{"formula": "BAlSb2", "sg": "#160", "xc": "PET-OMAD-S (machine-learned potential)", "ΔE_f [eV atom⁻¹]": 0.3}